[r2SCAN] hexagonal germanium(IV) oxide, phosphorus-vacancy pair (P_Ge–v_Ge), q = -1: q_Bader(O) for one atom 5.0 Å from the defect center = -1.28 e, q_Bader(O) for one atom 5.2 Å from the defect center = -1.26 e, q_Bader(O) for one atom 5.7 Å from the defect center = -1.25 e
[r2SCAN] an SnS-type monolayer of SnSe, at +2% strain along the armchair axis with the other axis held, in a form that is relaxed from a start with the two planes slid opposite ways, and the metals close together between the chalcogens, on the polar form's lattice (remark: not checked against measurements): energy relative to the polar phase = 144.40 meV per 4-atom cell
[LDA + Landauer transport] cobalt occupying aluminum sites at a Σ7 (321)/[-111] symmetrical tilt boundary in RuAl with the CsCl structure, 3.0 solutes per nm² of boundary (remark: the same calculation in r2SCAN missed its lab check on pure metals' clean boundaries; what a magnetic solute adds depends strongly on the functional; may not be converged): solute-induced increase in specific grain boundary resistance = 0 fΩ m², specific resistance (resistance × area) = 1.07 fΩ m², R̄ = 59.4 %, Landauer conductance per unit area = 0.5558 ×10¹⁵ S/m²
[r2SCAN] SiO2/Si(001) interface (model 3), Si dangling bond (backed by three Si, a centre of the Pb family) near the interface, 0.9 Å into the Si from interface 1, total charge 0, reaction: Si-H + HCl → Si-Cl + H2 (remark: one path at one site in one model; only H's modes are counted; not checked against measurements): zero-point energy of the transition state minus that of the reactant state, with hydrogen = -0.067 eV, forward-barrier shift from zero-point motion with deuterium = -0.047 eV, ΔZPE‡_rev (H) = -0.026 eV, ΔE_ZPE,rev (D) = -0.018 eV, zero-point energy correction to the reaction energy, with hydrogen = -0.041 eV, ΔZPE of reaction for D = -0.029 eV
[one-shot HSE06 on r2SCAN+rVV10 orbitals and geometries] a free-standing (101) film of 5 cation layers cut from tetragonal (P42/nmc) Hf0.5Zr0.5O2, indexed on a 3.6 × 3.6 × 5.2 Å cell, Hf and Zr in alternate planes, with 4 × (O replaced by NH) on each face per 45 Å² cell (remark: not checked against measurements; sensitive to the arrangement of H; the k-mesh can miss a band edge): E_vac − E_VBM at the surface with the lower E_vac = 5.95 eV, computed bandgap energy (counting any surface states) = 5.2 eV
[PBEsol] α-cristobalite SiO2(101) with 4.9 NH2 per nm², band of the scissor of NH2 bonded to Hf and Si (mixed with the scissor of NH2 bonded to Si; 2 modes per cell) at the reacting site after the step N-H* + HfCl4 → N-HfCl3* + HCl, 1.6 nm² cell (remark: not checked against measurements; one of several forms of this termination; the product may have lower forms; rough, from few k-points): infrared intensity per cell, sum of the two in-plane polarizations = 21 km/mol
[DD-r2SCAN] rutile TiO2 [P42/mnm], Al on Ti's site, net spin 1 μB at charge 0 and 0 μB at charge -1 (remark: depends on the cell's size; the host also self-traps holes; from an extrapolated curve; such barriers missed their lab check, and real ones can be far lower): classical thermal barrier for hole capture from the 1D configuration-coordinate model, starting charge state -1 = 0.15 eV, non-radiative hole-capture barrier by Marcus theory, starting from charge state -1 = 0.15 eV
[HSE06 on r2SCAN geometries] amorphous indium zinc oxide with an atomic In:Zn ratio of 1:1, O atom (bonded to 1 In and 3 Zn at 1.93 to 2.19 Å), melt-quench model no. 5, without defects (remark: such values missed their lab check; a learned potential made the glass): oxygen-17 quadrupolar coupling C_Q = 2.49 MHz
[r2SCAN+rVV10] a single Re adatom on Al(111) (remark: this method missed its lab check on metal adatoms; the adatom is metastable, as it's lower once it enters or rearranges the surface; functionals disagree on its spin): adsorption energy referenced to the isolated gas-phase atom (negative if bound) = -4.120 eV
[r2SCAN+rVV10] single Cl atom with free-standing graphene containing a 21.8° tilt boundary of 5- and 7-membered rings, at the transition state for permeation (remark: bonds of the sheet break open): highest harmonic normal-mode frequency of the guest with all host atoms fixed = 754 cm⁻¹, frozen-sheet ν̃_harm of the 2nd highest guest mode = 524 cm⁻¹, 3rd highest guest frequency from a partial Hessian with the sheet frozen, negative if imaginary = -247 cm⁻¹
[r2SCAN] alpha-Al2O3 [R-3c], C on O's site next to a vacancy of O, net spin 1 μB at charge +1 and 0 μB at charge 0, in a metastable form at charge +1 (remark: such values missed their lab check): PL FWHM (0 K, electron capture, initial charge +1) = 0.70 eV, spectral width of the emission at T = 0 K (h⁺ capture, initial q = 0) = 0.72 eV
[ωB97X-D3(BJ)] gas-phase protonolysis TS for Al(CH3)(OH)Cl + H2O → Al(OH)2Cl + CH4, S = 0 pathway: d(Al–C) of the breaking bond = 2.09 angstrom, Al-C Mayer bond order (breaking bond) = 0.71, d(H–O) of the breaking bond = 1.21 angstrom, H-O Mayer bond order (breaking bond) = 0.46, length of the forming Al–O bond = 1.84 angstrom, MBO(Al···O) for the bond being formed = 0.73
[HSE06] wurtzite gallium mononitride, fluorine-sulfur pair (F_N–S_N), ground-state structure at each charge state q (remark: not checked against measurements): minimum principal component of the elastic dipole tensor, charge state +1, Fermi level at the valence band maximum (positive for expansion) = 14.8 eV, intermediate principal double-force moment of the defect (elastic dipole, positive = expansive), charge +1, Fermi level at the top of the valence band = 23.8 eV, maximum eigenvalue of the elastic dipole tensor P_ij for q = +1 and E_F = E_VBM (positive = expansive) = 30.8 eV
[PBEsol (partly with r2SCAN force constants) + T-matrix and Boltzmann transport] 3C-SiC [F-43m], interstitial Mn, charge +2, 5 unpaired electrons, no free-carrier scattering, 1e20 defects/cm³ (remark: the same calculation in r2SCAN missed its lab check on dopants that give free carriers; the defect's scattering is probably a little low; leaves out scattering by the defect's spin or reorientation; may not be converged in the phonon mesh): κ_L at 200 K = 310 W/m-K, κ_L at 400 K = 162 W/m-K, κ_L at 600 K = 115 W/m-K
[r2SCAN+rVV10] Pca2₁ ZrO2 with 12.5% Ti on the cation sites, (111)-oriented film at +2% epitaxial strain, biaxial, one Zr28Ti4O64 special quasirandom structure, uniform switching in which polar layers become spacers and vice versa (remark: the polar phase is strongly distorted; the band's highest image may be no saddle): V_TS per cation = 34.04 Å^3, computed bandgap energy (at the transition state) = 3.5 eV
[PBEsol on HSE06 geometries] monoclinic HfO2 [P21/c], La on Hf's site next to La on Hf's site, charge -1, spin 1/2, about C1 symmetry, nucleus: O with 2 Hf at 2.08 to 2.12 Å and 2 La at 2.38 to 2.39 Å, 2.52 Å from the atom with the most spin (remark: this charge is never the stable one; the sign means little, as η is near 1): quadrupolar coupling constant χ of oxygen-17 = 1.24 MHz